crystal & system & method & remark & vacuum level at the polarization's positive face minus that at its negative face [eV] \\
\hline
vacuum-separated ZrO$_{2}$ (001) slab containing 6 cation planes and constructed from the non-centrosymmetric orthorhombic structure (space group Pca2_1) & polar axis c, with 1 × (O added as a peroxide) on each face per 27 Å² cell, faces named by its polarization as cut & r²SCAN+rVV10 & not checked against measurements; the film left that phase as it relaxed, and what it became depends on the search & 0.00 \\